Computed values

| crystal | symmetry | case | method | volume [Å³ per atom] |
|---|---|---|---|---|
| Ba2ZrPbO6 | Fm-3m, cubic | (111) in-plane biaxial strain of -2% | PBEsol | 14.7 |
| WIr3O8 | P2/m | - | r2SCAN | 11.0 |
| KLaTi2O6 | Amm2, orthorhombic | - | PBE | 12.3 |
| Ge2Bi2SeTe4 | Cm, monoclinic | - | LDA | 30.2 |